DFT results

Crystal	System	Theory	Remark	Energy relative to the bulk rutile (P42/mnm) phase without strain [meV per cation]	Energy of the equally strained crystal that it was cut from relative to the bulk rutile (P42/mnm) phase without strain [meV per cation]
free-standing rutile (P42/mnm) TiO2(100) slab with 6 cation layers	pristine surfaces, ε_biaxial = -2%	PBEsol on r2SCAN+rVV10 geometries	not checked against measurements; these methods wrongly put other TiO2 phases below rutile	247.2	18.4